First-principles data

Compound, Symmetry, Case, Method, Result
CuNiMnO4, Imma, -, r2SCAN, cell volume per atom 10 Å3/atom
tetragonal Tl2CdF4, No. 139, -, an optimally tuned hybrid with spin-orbit coupling, calculated band-gap energy 6.8 eV
tetragonal LiCoAsO4, No. 122, -, HSE06, total magnetic moment per atom 0.0 μB per atom
MnRhSn, P63/mmc, -, r2SCAN, maximum local moment m_max 4.03 Bohr magnetons; μ_0M 0.96 T; absolute spin polarisation at the Fermi level 4 %; energy of the lowest non-ferromagnetic order relative to the ferromagnetic state 51 meV per magnetic atom
monoclinic Cu4Rh5O10, No. 12, -, r2SCAN, crystal density 6.62 g/cm^3; signed distance to the hull of all other phases (positive above) 37 meV per atom; cohesive energy (E_coh) 4.54 eV atom⁻¹; density of states at the Fermi energy 0.27 per eV per atom
CsPdF3, Pm-3m, -, PBE, total magnetic moment per atom 0.0 μB per atom
NbCoGe, P63mc, no spin, r2SCAN, ΔH_f -0.4 eV atom⁻¹
Ba2Mn4AsP3, P4mm, -, r2SCAN, total magnetic moment per atom 0.0 μB per atom